Simulation summary

- one nickel atom on an unsupported 1H-TaS2 monolayer with a pair of sulfur vacancies stacked directly above one another in the two faces: r2SCAN+rVV10 on rev-vdW-DF2 geometries (remark: this method missed its lab check; noisy, as this method makes the sheet falsely magnetic) binding energy at the global-minimum site with respect to the free atom, positive if bound 4.81 eV, energy at the penetration transition state, referenced to the free atom -3.99 eV, energy at the most stable site relative to an adatom on the pristine sheet -0.81 eV, energy relative to an adatom on the pristine sheet at the transition state for passing through 0.00 eV
- Cu3Au [Pm-3m], superlattice intrinsic stacking fault on (111), with a shift of 1/3[-1-12]: DFT (r2SCAN) (remark: rough) dilatation normal to the fault plane 0.02 Å